Simulation summary

* trigonal TlHgSi5As3 (P3m1): r²SCAN+rVV10 modulus of rigidity (G) 18 GPa, Young's modulus 45 GPa